Q: What does LAK on r2SCAN geometries give for an O atom (bonded to 2 In and 1 Zn; 2.53 Å from the defect) at an O vacancy holding two H (charge +2; as one H on metal and a hydroxyl; the missing O was bonded to 3 In; nearest metals In at 2.1 Å, In at 2.1 Å, In at 2.2 Å, In at 3.0 Å and In at 3.5 Å) in amorphous In-Ga-Zn oxide (In:Ga:Zn = 4:1:1) (remark: such values missed their lab check; a learned potential made the glass; the structure isn't a minimum in HSE06)?
A: The C_Q(¹⁷O) is 5.97 MHz.

Q: What does r2SCAN on r2SCAN+rVV10 geometries give for a free-standing (110) film of 10 cation layers cut from zinc blende (F-43m) ZnO (2×2 slab supercell, top and bottom each binding 6 H$_2$O per 58 Å² cell, (hkl) in the 4.5 × 4.5 × 4.5 Å setting) (remark: the same calculation in r2SCAN+rVV10 missed its lab check)?
A: The surface energy (mean of both faces, relative to the crystal and free H2O at 0 K) is -0.68 J/m^2 and the binding energy per adsorbed H$_2$O relative to the pristine film (negative for favorable binding) is -1.113 eV.

Q: What does r²SCAN give for an H atom (of a hydroxyl; nearest O at 0.979 and 2.00 Å; its O has Ga at 1.82 Å (which has 4 O), Ga at 2.04 Å (4 O)) at interstitial H (charge -1; as a hydroxyl; nearest metals Ga at 2.4 Å, Ga at 2.6 Å, Ga at 3.0 Å, Ga at 3.4 Å and Ga at 3.4 Å) in Ga$_2$O$_3$ in the amorphous state (remark: such values missed their lab check, which had only other elements; a learned potential made the glass; metals trap two of the electrons; includes a lasting rearrangement of the glass)?
A: The ²H quadrupole coupling C_Q (eQV_zz/h) is 0.254 MHz and the electric field gradient asymmetry parameter is 0.07.

Q: What does rev-vdW-DF2 give for NH$_3$ adsorbed on the mixed aluminum/cobalt-terminated (110) face of CoAl already covered with 3.3 iodine atoms per square nanometer (0.91 nm² surface supercell)?
A: The net Bader charge of the adsorbate is 0.10 e, the adsorption-induced work function change is -0.54 eV and the highest adsorbate normal-mode frequency (harmonic approximation) is 3402 cm^-1.

Q: What does RPBE//rev-vdW-DF2 give for the reaction Hf(N(CH3)2)(Cp)* → Hf(N(CH3)2)* + (Cp)* on Si-terminated HfSi(210) (axes b < c < a) (remark: the saddle has no imaginary mode on a rigid slab; a much lower path may exist)?
A: The forward activation barrier from the adsorbed reactant is 2.28 eV.

Q: What does optB88-vdW//rev-vdW-DF2 give for the reaction Ru(dmbd)(CO)3* → Ru(dmbd)(CO)2* + CO* on Ru(0001) precovered with 3.8 CO per nm² (1.59 nm² cell, dmbd: 2,3-dimethylbutadiene) (remark: the same calculation in rev-vdW-DF2 missed its lab check on clean surfaces' barriers; a ligand is bound by another atom than usual; an adsorbed state may be short-lived)?
A: The forward activation barrier from the adsorbed reactant is 0.28 eV.

Task: estimate the r2SCAN on HSE06 geometries result for Os on In's site in bixbyite In2O3 (Ia-3) (charge +3, spin 1, on the In site with 6 O at a mean 2.19 Å, about C2 symmetry, nucleus: In with 6 O at 2.13 to 2.41 Å, 3.43 Å from the atom with the most spin, mean of 2 alike).
Answer: NQCC of ¹¹⁵In 193 MHz and atomic spin population (Voronoi partitioning) 0.008 electrons

Task: estimate the HSE06 on r2SCAN+rVV10 geometries result for sphalerite-type Al$_{0.75}$Sc$_{0.25}$N with Mg and Hf occupying 4.17% and 4.17% of the cation sublattice, respectively (unstressed, disorder represented by a single Al$_{32}$Sc$_{12}$Hf$_2$Mg$_2$N$_{48}$ quasirandom cell) (remark: not checked against measurements).
Answer: E$_{VBM}$ − E$_{VBM}$(wurtzite), aligned at the anions 0.09 eV and conduction-band offset relative to the wurtzite phase, aligned at the anions -0.58 eV

Q: What does HSE06 on r2SCAN geometries give for a Zn atom (bonded to 4 O; 3.22 Å from the defect) at an O vacancy holding one H (charge -1; as H on metal; the missing O was bonded to 2 In and 2 Zn; nearest metals Zn at 1.5 Å, In at 1.7 Å, Zn at 2.1 Å, In at 2.5 Å and In at 3.5 Å) in amorphous In-Ga-Zn oxide (In:Ga:Zn = 2:1:3) (remark: such values missed their lab check; a learned potential made the glass; it may ionize in a larger cell; metals trap two of the electrons, and in HSE06 such forms are almost never as stable as charge +1)?
A: The ⁶⁷Zn quadrupole coupling constant (C_Q) is 25.5 MHz.

Q: What does rev-vdW-DF2 give for ring adsorbate cyclo[CCH$_2$CH$_2$CHCHCH$_2$CH$_2$CH] on θ-CuAl$_2$(101) (Al/Cu-terminated)?
A: The closest C(ads)–Al(surf) contact is 2.00 Å, the closest C(ads)–Cu(surf) contact is 2.22 Å and the longest C-C bond length in the adsorbate is 1.55 Å.

Q: What does PBEsol give for polar orthorhombic (Pca21) Hf0.25Zr0.75O2 with Ba on 3.12% of the cation sites and compensating vacancies on 1.56% of the O sites (stress-free, one quasi-random Zr24Hf7BaO63 cell, uniform polarization reversal with oxygen crossing the cation planes, through Pbcm) (remark: not checked against measurements)?
A: The activation barrier for ferroelectric switching is 135.7 meV per formula unit, the relative energy of the reversed state (initial state = 0, dopants not redistributed) is 0.2 meV per formula unit and the P$_{sp}$ (half the switching charge along c) is 63.7 μC cm⁻².

Task: estimate the harmonic transition-state theory on rev-vdW-DF2 result for the reaction SiH3N(CH3)2* → SiH2N(CH3)2* + H* on Si-terminated Mo3Si(110) precovered with 14.8 F per nm² (1.35 nm² cell) (remark: this method missed its lab check on clean surfaces' barriers; the surface itself rearranges; counts from the reactant's rearranged layer; the top may be too high, as its layer is in a higher form than the reactant's; may include a further rebuilding of the surface; any barrier to entering the layer is left out; the saddle is mainly another motion than the bond's breaking; may be too fast, as any rise to the separated fragments isn't counted).
Answer: common logarithm of the reaction probability per surface collision from the gas phase at 300 °C, layer blocking not included -8.1

Q: What does r²SCAN give for Mn in place of Mo at the MoSi$_2$(110) (tetragonal) / TiN(111) (N-terminated) coincidence interface (1 solute per 0.71 nm², 4:9 surface unit cell match, twist angle 0.1°, TiN strain 0.9% and 0.6%) (remark: not checked against measurements; an idealized interface, with no sites tried inside the TiN; the solute relaxes over 1 Å off that site)?
A: The solute segregation energy to the energetically preferred site from a substitutional site in bulk MoSi$_2$ (negative if bound) is -1.80 eV.

Task: estimate the HSE06 result for a nitrogen–vacancy defect pair (N$_{O}$–V$_{Y}$) in cubic Y$_2$O$_3$ (charge +1, spin 1/2, on the Y site with 6 O at a mean 2.28 Å, about C1 symmetry, nucleus: N with 2 O at 1.36 Å and 2 Y at 2.87 to 2.94 Å, part of the defect and with the most spin).
Answer: a$_{iso}$(¹⁴N) 43.2 MHz, ¹⁴N anisotropic hyperfine constant b (A∥ = a + 2b) 39.2 MHz, quadrupolar coupling constant C$_Q$ for nitrogen-14 4.99 MHz, asymmetry parameter η 0.31, atomic spin population (Voronoi partitioning) 0.650 electrons and net s-electron spin within the atom's projector augmented-wave sphere 0.023 electrons

Task: estimate the RPBE result for diffusion of the interstitial F along the (112)[1-10] symmetric tilt grain boundary in C11b WSi2 (remark: not checked against measurements).
Answer: energy of the defect at the boundary minus that of the same defect in bulk WSi$_2$ -3.23 eV

Q: What does ωB97M-V/SMD//B3LYP-D4 give for HF-induced Ge–H bond breaking in the SiGe model cluster Ge(GeH$_3$)(SiH$_3$)$_2$–H in water (with 3 extra water molecules treated explicitly, 1 mol L⁻¹ etchant, direct pathway involving no adduct) (remark: this method missed its lab check)?
A: The Gibbs free energy of the reactant complex relative to the separated reactants at 25 °C is 30.9 kJ/mol, the Gibbs energy of the activated complex minus that of the isolated reactants at 25 °C (Ge–F formation and Ge–H rupture with transfer of hydrogen) is 149.5 kJ/mol and the product-complex free energy at 25 °C, referenced to the free reactants is 19.4 kJ/mol.